formula & space group & system & method & r2SCAN rms vibrational amplitude of O per Cartesian direction at 298 K [angstrom] \\
\hline
PaNbO5 & Pbcm & element: O & r2SCAN, harmonic & 0.095 \\